DFT results

## gas-phase ion-pair formation e⁻ + Ti(allyl)Cl3 → Ti(allyl)Cl2⁺ + Cl⁻ + e⁻
PBE0-D3(BJ)//ωB97X-D3(BJ) results
remark: not checked against measurements
minimum energy thermochemically required for the reaction at 0 K: 7.56 eV

## the gas-phase dissociative electron attachment e⁻ + Rh(CO)(NO) → Rh(NO)⁻ + CO
r²SCAN-D4//ωB97X-D3(BJ) results
remark: not checked against measurements
minimum energy thermochemically required for the reaction at 0 K: 1.27 eV

## formation of the CrOBr⁺/Br⁻ ion pair in electron collisions with free CrOBr2 molecules
r²SCAN-D4//ωB97X-D3(BJ) results
remark: not checked against measurements; a ground state's spin is unsure
minimum energy thermochemically required for the reaction at 0 K: 8.95 eV

## gas-phase dissociative electron attachment e⁻ + C2H3F → CH2=CF⁻ + H, parent molecule: fluoroethylene
ωB97M-V//ωB97X-D3(BJ) results
remark: not checked against measurements
minimum energy thermochemically required for the reaction at 0 K: 3.22 eV

## the gas-phase dissociative ionization e⁻ + InCl2(OSiH3) → InCl2⁺ + SiH3O + 2 e⁻
r²SCAN-D4//ωB97X-D3(BJ) results
remark: not checked against measurements
minimum energy thermochemically required for the reaction at 0 K: 11.66 eV

## the gas-phase dissociative electron attachment e⁻ + SiF2(SH) → SiF2⁻ + SH
r²SCAN-D4//ωB97X-D3(BJ) results
remark: not checked against measurements
minimum energy thermochemically required for the reaction at 0 K: 1.58 eV

## gas-phase dissociative electron attachment e⁻ + Ta(iPr)F4 → TaF4 + iPr⁻
B2GP-PLYP-D3(BJ)//ωB97X-D3(BJ) results
remark: not checked against measurements
minimum energy thermochemically required for the reaction at 0 K: 3.13 eV

## gas-phase EI fragmentation pathway AlFI2 + e⁻ → AlI2 + F⁺ + 2e⁻
r²SCAN-D4//ωB97X-D3(BJ) results
remark: not checked against measurements
minimum energy thermochemically required for the reaction at 0 K: 23.83 eV

## gas-phase dissociative electron attachment e⁻ + InH3(OMe2) → InH2(OMe2)⁻ (as loosely held pieces) + H
PBE0-D3(BJ)//ωB97X-D3(BJ) results
remark: not checked against measurements
minimum energy thermochemically required for the reaction at 0 K: 1.90 eV

## the gas-phase dissociative electron attachment e⁻ + ZnMe(SMe) → Zn(SMe) + CH3⁻
PBE0-D3(BJ)//ωB97X-D3(BJ) results
remark: not checked against measurements
minimum energy thermochemically required for the reaction at 0 K: 3.06 eV

## gas-phase dissociative electron attachment e⁻ + Zr(NCO)(OMe)3 → Zr(NCO)(OMe)2⁻ + OCH3
PBE0-D3(BJ)//ωB97X-D3(BJ) results
remark: not checked against measurements
minimum energy thermochemically required for the reaction at 0 K: 4.18 eV

## the gas-phase dissociative ionization e⁻ + TiF4(NH3) → TiF4⁺ + NH3 + 2 e⁻
r²SCAN-D4//ωB97X-D3(BJ) results
remark: not checked against measurements
minimum energy thermochemically required for the reaction at 0 K: 15.08 eV

## the gas-phase dissociative electron attachment e⁻ + TaHF2 → TaF2⁻ + H
ωB97M-V//ωB97X-D3(BJ) results
remark: not checked against measurements; a ground state's spin is unsure
minimum energy thermochemically required for the reaction at 0 K: 1.72 eV

## gas-phase dissociative electron attachment e⁻ + ZnMe(OAc) → ZnMe⁻ + OAc
B2GP-PLYP-D3(BJ)//ωB97X-D3(BJ) results
remark: not checked against measurements
minimum energy thermochemically required for the reaction at 0 K: 3.75 eV

## gas-phase dissociative ionization e⁻ + Zr(iPr)Cl3 → Zr(iPr)Cl2⁺ + Cl + 2 e⁻
B2GP-PLYP-D3(BJ)//ωB97X-D3(BJ) results
remark: not checked against measurements
minimum energy thermochemically required for the reaction at 0 K: 11.64 eV

## the gas-phase dissociative ionization e⁻ + ZrCl4(CO) → ZrCl3(CO) + Cl⁺ + 2 e⁻
r²SCAN-D4//ωB97X-D3(BJ) results
remark: not checked against measurements
minimum energy thermochemically required for the reaction at 0 K: 17.36 eV